DFT results

1. amorphous gallium zinc oxide with an atomic Ga:Zn ratio of 5:1, Ga atom (bonded to 4 O; 2.92 Å from the defect) at interstitial H (charge -1; as H on metal; nearest metals Ga at 1.6 Å, Ga at 2.3 Å, Ga at 2.8 Å, Ga at 2.9 Å and Zn at 3.0 Å): LAK on r²SCAN geometries (remark: such values missed their lab check; a learned potential made the glass; usually not the lowest form at this charge) quadrupole coupling C_Q of ⁷¹Ga -11.6 MHz
2. amorphous indium gallium oxide with an atomic In:Ga ratio of 1:5, Ga atom (bonded to 4 O at 1.81 to 1.88 Å) (the higher in coupling of 2 such), quenched sample no. 8, free of defects: HSE06 on r²SCAN geometries (remark: such values missed their lab check; a learned potential made the glass) quadrupole coupling C_Q of ⁷¹Ga 17.8 MHz
3. a-In–Ga–Zn–O with cation ratio In:Ga:Zn = 1:3:6, Ga atom (bonded to 4 O; 3.86 Å from the defect) at interstitial H (charge -1; as a hydroxyl; nearest metals Ga at 2.3 Å, Zn at 2.3 Å, Zn at 2.6 Å, Zn at 2.7 Å and Zn at 2.8 Å): HSE06 on r²SCAN geometries (remark: such values missed their lab check; a learned potential made the glass; metals trap two of the electrons, and in HSE06 such forms are almost never as stable as charge +1) quadrupole coupling C_Q of ⁷¹Ga 23.1 MHz
4. amorphous gallium zinc oxide with an atomic Ga:Zn ratio of 2:1, Ga atom (neighbours O at 1.82, 1.83, 1.88 and 1.89 Å; nearest metal Zn at 2.85 Å; 3.8 Å from the defect) at interstitial H (charge +1; as a hydroxyl; nearest metals Ga at 2.3 Å, Zn at 2.6 Å, Zn at 2.6 Å, Ga at 3.0 Å and Zn at 3.3 Å): HSE06 on r²SCAN geometries (remark: such values missed their lab check; a learned potential made the glass) quadrupole coupling C_Q of ⁷¹Ga 15.0 MHz, field-gradient asymmetry η 0.80
5. amorphous Ga-Zn oxide (Ga:Zn = 1:1), Ga atom (bonded to 4 O; 3.91 Å from the defect) at an O vacancy holding one H (charge +1; as H on metal; the missing O was bonded to 2 Ga and 1 Zn; nearest metals Ga at 1.8 Å, Zn at 2.0 Å, Ga at 3.1 Å, Ga at 3.5 Å and Zn at 3.6 Å): r2SCAN (remark: such values missed their lab check; a learned potential made the glass) quadrupole coupling C_Q of ⁷¹Ga 24.4 MHz, field-gradient asymmetry η 0.85
6. amorphous In-Ga oxide (In:Ga = 1:2), Ga atom (neighbours O at 1.83, 1.89 and 1.90 Å; H at 1.57 Å; nearest metal Ga at 3.12 Å; 1.57 Å from the defect) at interstitial H (charge -1; as H on metal; nearest metals Ga at 1.6 Å, Ga at 2.2 Å, Ga at 2.6 Å, In at 2.8 Å and Ga at 3.1 Å): HSE06 on r²SCAN geometries (remark: such values missed their lab check; a learned potential made the glass; usually not the lowest form at this charge) quadrupole coupling C_Q of ⁷¹Ga 19.1 MHz, field-gradient asymmetry η 0.15
7. a-In–Ga–Zn–O with cation ratio In:Ga:Zn = 2:3:1, Ga atom (bonded to 5 O at 1.85 to 2.29 Å), quenched sample no. 8, free of defects: r2SCAN (remark: such values missed their lab check; a learned potential made the glass) quadrupole coupling C_Q of ⁷¹Ga 25.9 MHz, field-gradient asymmetry η 0.39
8. Ga2O3 in the amorphous state, Ga atom (neighbours O at 1.84, 1.88, 1.96, 1.96 and 2.02 Å; nearest metal Ga at 2.97 Å; 2.41 Å from the defect) at interstitial H (charge +1; as a hydroxyl; nearest metals Ga at 2.4 Å, Ga at 2.4 Å, Ga at 2.5 Å, Ga at 2.5 Å and Ga at 2.6 Å): r2SCAN (remark: such values missed their lab check; a learned potential made the glass) quadrupole coupling C_Q of ⁷¹Ga 16.4 MHz, field-gradient asymmetry η 0.63